{"compound": "K6NbVSe8", "space_group": "R3", "method": "PET-MAD-S 1.6 (machine-learned potential)", "lowest zone-center optical phonon frequency (negative if imaginary) [cm^-1]": 19.74}
{"compound": "monoclinic InGa5AsSb5", "space_group": "Cm, #8", "method": "PBE", "formation energy [eV atom⁻¹]": -0.16}
{"compound": "GeV4C4Sn", "space_group": "P3m1", "method": "r²SCAN+rVV10", "remark": "doubtful", "density of states within about 0.2 eV of the Fermi energy [states/eV per atom]": 0.387}
{"compound": "GaVO4", "space_group": "Cmmm", "method": "PBE", "formation energy [eV atom⁻¹]": -2.01}
{"compound": "Sn6PAs3", "space_group": "R-3m", "system": "at 1 GPa", "method": "PBEsol", "cell parameter a [Å]": 9.266, "c [Å]": 11.61, "calculated density [g/cm^3]": 5.588, "average nearest-neighbor distance ⟨d_NN⟩ [Å]": 2.810, "min. P–1NN distance [Å]": 2.784, "maximum distance from P to its first-shell neighbors [Å]": 2.784}
{"compound": "Mg6S5Te", "space_group": "P3m1", "method": "PBE", "theoretical energy gap [eV]": 0.92}
{"compound": "rhombohedral AuScTe2", "space_group": "R3m, #160", "method": "PBE", "formation energy [eV atom⁻¹]": -0.64}
{"compound": "orthorhombic Ca2AlSb", "space_group": "Amm2, #38", "method": "PBE", "density of states within about 0.2 eV of the Fermi energy [states/eV per atom]": 0.695, "mean Fermi speed [10⁵ m/s]": 3.253}